First-principles data

NbW3S5Te3 (P3m1), Sb substituting for Te (site 1 of 3), 1 in 12; r²SCAN-L; density of states within about 0.4 eV of the Fermi level: 0.390 states/eV per atom
tetragonal MgScHfFe (P4mm), neutral Hf on the Fe site (HfFe), calculated in a cell of 32 atoms; DFT-HSE06; density of states within about 0.4 eV of the Fermi level: 0.581 states/eV per atom
monoclinic scandium monogermanide (ScGe) (C2/c), As substitutional on Ge (AsGe), 1 in every 14 substituted; DFT-PBEsol; density of states within about 0.4 eV of the Fermi level: 0.496 states/eV per atom
monoclinic Y2CuSe (P21/m), neutral Y vacancy defect (VY) (7-fold site), calculated in a cell of 32 atoms; AM05; density of states within about 0.4 eV of the Fermi level: 0.675 states/eV per atom
tetragonal HfNi2Si2 (I4/mmm); HISS; density of states within about 0.4 eV of the Fermi level: 0.313 states/eV per atom
tetragonal K2WCl4Br2 (I4/m), neutral Cu interstitial defect (Cu(i)), calculated in a cell of 36 atoms; DFT-PBEsol (remark: doubtful: two programs disagree under PBEsol); density of states within about 0.4 eV of the Fermi level: 0.422 states/eV per atom; largest spin moment on one atom: 1.404 μB
tetragonal TaNbRu4Co2 (P4/mmm), neutral Ta vacancy defect (VTa), calculated in a cell of 32 atoms; r²SCAN+rVV10; density of states within about 0.4 eV of the Fermi level: 1.166 states/eV per atom
tetragonal Sc3Cu2Al (P4/mmm), neutral Al on the Cu site (AlCu), calculated in a cell of 24 atoms; DFT-HSE06; density of states within about 0.4 eV of the Fermi level: 0.478 states/eV per atom
tetragonal V3Cr2 (I4/mmm); HSE12; density of states within about 0.4 eV of the Fermi level: 0.859 states/eV per atom
cubic Laves phase ZrCr2, Mo substitutional on Zr (MoZr), 1 in every 8 substituted; DFT-r2SCAN (remark: doubtful: the average over energy may be far from the value at the Fermi level itself, and can even change the other way); density of states within about 0.4 eV of the Fermi level: 0.708 states/eV per atom
Au4Ga3Sn3 (P3m1), neutral Au vacancy (site 4 of 4), 40-atom cell; DFT-r2SCAN; density of states within about 0.4 eV of the Fermi level: 0.338 states/eV per atom
trigonal Hf5S2Se6Te2 (P3m1); HSE12s; density of states within about 0.4 eV of the Fermi level: 0.130 states/eV per atom
rhombohedral Pd3AuBi6Sb2 (R-3), Zn substitutional on Au (ZnAu), 1 in every 4 substituted; DFT-PBEsol; density of states within about 0.4 eV of the Fermi level: 0.448 states/eV per atom
tetragonal MgYPd5P2 (P4/mmm); HISS; density of states within about 0.4 eV of the Fermi level: 0.163 states/eV per atom
monoclinic ordered Zr0.6Ti0.4N (C2/m); DFT-HSE06; density of states within about 0.4 eV of the Fermi level: 0.302 states/eV per atom
orthorhombic Sr6Y3CdAg5 (Cmmm), near configuration; DFT-r2SCAN; density of states within about 0.4 eV of the Fermi level: 0.874 states/eV per atom
tetragonal USbTe (P4/nmm), Se substitutional on Te (SeTe), 1 in every 8 substituted; DFT-r2SCAN; density of states within about 0.4 eV of the Fermi level: 0.877 states/eV per atom; spin polarisation near the Fermi level: 76.02 %; net spin moment of the cell: 21.13 μB; largest spin moment on one atom: 2.493 μB
WP2 (C2/m), Sn substituting for W, 1 in 12; DFT-PBEsol; density of states within about 0.4 eV of the Fermi level: 0.339 states/eV per atom
tetragonal Rh2PdSn (I4/mmm); OFR2; density of states within about 0.4 eV of the Fermi level: 1.114 states/eV per atom
rhombohedral YNi4GaAl2 (R-3m), neutral Al on the Y site (AlY), calculated in a cell of 32 atoms; DFT-r2SCAN (remark: doubtful: the average over energy may be far from the value at the Fermi level itself, and can even change the other way); density of states within about 0.4 eV of the Fermi level: 0.462 states/eV per atom
trigonal Ta4V2C3 (P3m1), neutral C vacancy defect (Va(C)) (site 2 of 3), calculated in a cell of 36 atoms; DFT-r2SCAN; density of states within about 0.4 eV of the Fermi level: 0.507 states/eV per atom
hexagonal Ti2PtCuAl2 (P-6m2), Hf substitutional on Ti (HfTi), 1 in every 16 substituted; DFT-HSE06 (remark: doubtful: the cells may differ in a second way, such as a distortion that only some of them made, so their differences needn't come from the stated change); density of states within about 0.4 eV of the Fermi level: 0.425 states/eV per atom
trigonal NbW3Se6Te2 (P3m1), As substitutional on Te (AsTe) (site 1 of 2), 1 in every 6 substituted; HSE12s; density of states within about 0.4 eV of the Fermi level: 0.331 states/eV per atom
triclinic In2Al3GaN2As4 (P1); DFT-PBEsol; density of states within about 0.4 eV of the Fermi level: 0.095 states/eV per atom; energy of mixing from InAl2NAs2 and InGa2NAs2 in the Cm structure: 6.272 meV/atom